We ran LDA on indium monochloride in #63 (uniaxial strain ε = -1.2% along [010]) and found that its computed VBM–CBM gap is 0.7 eV.